| Formula | Space group | Theory | Remark | Phonon-limited resistivity at 300 K [μΩ cm] | observed |
|---|---|---|---|---|---|
| Y2Cu3Ga5 | P4mm | DFT (r2SCAN) | - | 17.1 | - |
| trigonal CoNi$_{3}$Be$_{5}$ intermetallic | P3m1 | DFT (r2SCAN) | - | 8.3 | - |
| Ti6Si2B | P-62m | DFT (r2SCAN) | - | 28.1 | - |
| cubic lithium titanium nitride (LiTi$_{3}$N$_{4}$) | Pm$\bar{3}$m | DFT (PBEsol) | - | 20.0 | - |
| CsCl-type YRh | - | DFT (PBEsol) | - | 7.1 | - |
| tetragonal SrNiGa$_{6}$ intermetallic | P4/mmm | DFT (r2SCAN) | - | 14.6 | - |
| hexagonal rhenium osmium boride (Re$_{2}$OsB$_{6}$) | P6$_{3}$/mmc | DFT (r2SCAN) | - | 7.8 | - |
| tetragonal Ir$_{5}$Sn$_{6}$Bi intermetallic | I4mm | DFT (r2SCAN) | - | 65.8 | - |
| rhombohedral ZnIn$_{6}$SbO$_{12}$ | R$\bar{3}$ | DFT (r2SCAN) | - | 31.1 | - |
| tetragonal hafnium silicon telluride | P4/nmm | DFT (PBEsol) | relaxed again to a c axis 8% shorter than its try's | 17.2 | - |
| TaNbMo2C2N2 | Pmm2 | DFT (r2SCAN) | - | 21.3 | - |
| tetragonal yttrium cobalt silicide (YCo$_{2}$Si$_{2}$) | I4/mmm | DFT (r2SCAN) | - | 12.1 | - |
| cubic Mg$_{2}$PtHg intermetallic | Fm$\bar{3}$m | DFT (r2SCAN) | - | 8.7 | - |
| V4NiB4 | C2/m | DFT (PBEsol) | - | 24.5 | - |
| rhombohedral nickel beryllium silicide (Ni$_{3}$Be$_{2}$Si$_{2}$) | R$\bar{3}$m | DFT (r2SCAN) | - | 7.3 | - |
| Sc2GaAl5 | P4/mmm | DFT (PBEsol) | - | 7.7 | - |
| orthorhombic TbScGeSiH$_{2}$ | Amm2 | DFT (r2SCAN) | - | 28.1 | - |
| orthorhombic zinc titanium nitride (ZnTi$_{6}$N$_{4}$) | Cmcm | DFT (r2SCAN) | - | 56.2 | - |
| ScHfN2 | P63/mmc | DFT (r2SCAN) | - | 22.0 | - |
| trigonal Hf$_{3}$RuOs$_{2}$ intermetallic | P$\bar{3}$m1 | DFT (PBEsol) | - | 4.3 | - |
| half-Heusler LiAuSb | - | DFT (r2SCAN) | - | 44.3 | - |
| rhombohedral Ti$_{5}$ReOs$_{4}$ intermetallic | R$\bar{3}$m | DFT (PBEsol) | - | 4.9 | - |
| Ti2NbWC4 | P2/m | DFT (r2SCAN) | - | 34.7 | - |
| tetragonal lithium nickel germanide (LiNiGe) | P4/nmm | DFT (r2SCAN) | - | 19.6 | - |
| SmPd5Au4 | Cmmm | DFT (r2SCAN) | - | 8.9 | - |
| monoclinic magnesium titanium nitride (MgTi$_{5}$N$_{6}$) | C2/m | DFT (r2SCAN) | - | 25.6 | - |
| orthorhombic Cu$_{6}$Zn$_{2}$Al intermetallic | Immm | DFT (PBEsol) | - | 3.8 | - |
| orthorhombic MoPt$_{2}$ intermetallic | Immm | DFT (PBEsol) | - | 14.2 | - |
| NaCo2As2 | I4/mmm | DFT (r2SCAN) | - | 32.8 | - |
| rhombohedral LiMgTi$_{2}$TaC$_{2}$O$_{3}$ | R3m | DFT (PBEsol) | - | 32.8 | - |
| orthorhombic potassium molybdenum rhenium oxide (K$_{2}$Mo$_{3}$ReO$_{12}$) | Fmmm | DFT (PBEsol) | - | 10.7 | - |
| alpha-tungsten carbide | - | DFT (r2SCAN) | - | 12.8 | resistivity = 19.2 μΩ cm (WC type) |